HSE12 predicts that a neutral vacancy on the scandium sublattice (VSc) (6-fold site) in MgSc4C2S (P-6m2, hexagonal) (cell size N_atoms = 32) has a DOS within ~0.4 eV of EF of 0.206 states/eV per atom.

r2SCAN predicts that Ir3Co5 (I-4m2, tetragonal) has a DOS within ~0.4 eV of EF of 0.968 states/eV per atom, a spin polarization P close to the Fermi level of -44.17 % and a largest local magnetic moment (spin contribution) of 2.075 μB.

PBEsol gives Fe substituting for Ni (13-fold site) in Ni8N (Fm-3m) (1 in 32) a DOS within ~0.4 eV of EF of 1.435 states/eV per atom, a spin polarization P close to the Fermi level of -33.39 %, a net magnetic moment of the simulation cell (spin only) of 11.71 μB and a largest local magnetic moment (spin contribution) of 2.202 μB.

PBEsol predicts that ScTiNi4AlGa (Imm2, orthorhombic) has a DOS within ~0.4 eV of EF of 0.708 states/eV per atom and an energy of mixing ΔE_mix (reference states: ScTiNi4Al2 and ScTiNi4Ga2, both in space group P-6m2) of -0.748 meV/atom.

TM predicts that N substituting for C (next to 4 Si) in Ta2TiSi2C5 (P3m1) (1 in 15) has a DOS within ~0.4 eV of EF of 0.394 states/eV per atom.

LAK gives Pd3In (P6_3/mmc, hexagonal) a DOS within ~0.4 eV of EF of 0.641 states/eV per atom.

OFR2 gives Co6NiCu3 (P3m1, trigonal) a DOS within ~0.4 eV of EF of 0.849 states/eV per atom, a spin polarization P close to the Fermi level of -61.36 % and a largest local magnetic moment (spin contribution) of 1.722 μB.

PBEsol gives YNpSb2 (P4/mmm, tetragonal) a DOS within ~0.4 eV of EF of 1.918 states/eV per atom, a spin polarization P close to the Fermi level of 91.17 % and a largest local magnetic moment (spin contribution) of 3.592 μB.

vdW-DF3-opt1 gives IrPt3 (Pm-3m) a DOS within ~0.4 eV of EF of 1.424 states/eV per atom.

r2SCAN predicts that Ta2Nb2W7Mo (P3m1, trigonal) has a DOS within ~0.4 eV of EF of 0.460 states/eV per atom.

r2SCAN gives a neutral vacancy on the copper sublattice (VCu) in Sr2NiCuAs2 (P-6m2, hexagonal) (cell size N_atoms = 24) (remark: doubtful) a DOS within ~0.4 eV of EF of 0.505 states/eV per atom.

r²SCAN+SOC predicts that a neutral vacancy on the molybdenum sublattice (VMo) (next to 4 Mo and 4 Ta) in Ta2Mo3 (R-3m, rhombohedral) (cell size N_atoms = 35) has a DOS within ~0.4 eV of EF of 0.592 states/eV per atom.

EV93 predicts that Ti3Nb3Ge4 (Amm2) has a DOS within ~0.4 eV of EF of 0.442 states/eV per atom.

r2SCAN predicts that Nb6FePd (Pm-3, cubic) has a DOS within ~0.4 eV of EF of 0.847 states/eV per atom.

optB86b-vdW gives L12 VCo3 a DOS within ~0.4 eV of EF of 1.012 states/eV per atom.

PBEsol gives Ni3Cd4 (I4/mmm, tetragonal) a DOS within ~0.4 eV of EF of 0.516 states/eV per atom.

r²SCAN+SOC gives V4AlC2 (Cmcm, orthorhombic) a DOS within ~0.4 eV of EF of 0.593 states/eV per atom.

HISS predicts that Ga5NAs4 (Imm2) has a DOS within ~0.4 eV of EF of 0.005 states/eV per atom.

HSE06 gives C substituting for N (site 3 of 8) in HfZr2Ti5N8 (R3m) (12.5% C) a DOS within ~0.4 eV of EF of 0.288 states/eV per atom.

LAK gives SrMg11Pt (P-1) a DOS within ~0.4 eV of EF of 0.455 states/eV per atom.

rVV10 predicts that tellurium-site iodine (ITe) in Hf2Se3Te (C2/m, monoclinic) (on 1 of 4 sublattice sites) (remark: doubtful: it relaxed to a cell whose proportions differ from the given one's by over 8%) has a DOS within ~0.4 eV of EF of 0.269 states/eV per atom.

r²SCAN+SOC predicts that scandium-site zirconium (ZrSc) (site 3 of 3) in Sc5Pt4Sn (P4/mmm, tetragonal) (on 1 of 20 sublattice sites) has a DOS within ~0.4 eV of EF of 0.615 states/eV per atom.

r2SCAN gives ZnAs4 (P2_1/c, monoclinic) a DOS within ~0.4 eV of EF of 0.082 states/eV per atom.

r2SCAN predicts that a neutral Al vacancy in Heusler NbCo2Al (Fm-3m) (32-atom cell) has a DOS within ~0.4 eV of EF of 0.379 states/eV per atom, a net magnetic moment of the simulation cell (spin only) of 13.04 μB and a largest local magnetic moment (spin contribution) of 1.118 μB.

MS-B86bl gives Rh8FeCo (Cmmm, orthorhombic) a DOS within ~0.4 eV of EF of 1.172 states/eV per atom, a spin polarization P close to the Fermi level of 4.06 % and a largest local magnetic moment (spin contribution) of 2.939 μB.

r2SCAN predicts that Fe5PtPd2Ni2 (P4mm) has a DOS within ~0.4 eV of EF of 0.678 states/eV per atom, a spin polarization P close to the Fermi level of -59.78 % and a largest local magnetic moment (spin contribution) of 3.228 μB.

HSE06 gives a neutral vacancy on the yttrium sublattice (VY) in YCoBN (P4/nmm, tetragonal) (cell size N_atoms = 32) a DOS within ~0.4 eV of EF of 0.268 states/eV per atom.

SOGGA gives a neutral Ir vacancy in IrRhNiAl3 (P3m1) (36-atom cell) a DOS within ~0.4 eV of EF of 0.449 states/eV per atom.

HISS gives Hf2Nb2In (I4/mmm, tetragonal) a DOS within ~0.4 eV of EF of 0.692 states/eV per atom.

r²SCAN+SOC predicts that NbMoW12Al2 (C2/m) has a DOS within ~0.4 eV of EF of 0.509 states/eV per atom and an energy of mixing ΔE_mix (reference states: MoW6Al and NbW6Al, both in space group R-3m) of -0.538 meV/atom.

r2SCAN gives manganese-site titanium (TiMn) in ZrMnIr (C2/m, monoclinic) (on 1 of 12 sublattice sites) a DOS within ~0.4 eV of EF of 0.778 states/eV per atom, a spin polarization P close to the Fermi level of -1.84 % and a largest local magnetic moment (spin contribution) of 3.086 μB.

optB86b-vdW gives Ba3Ta2O7 (I4/mmm, tetragonal) a DOS within ~0.4 eV of EF of 0.244 states/eV per atom.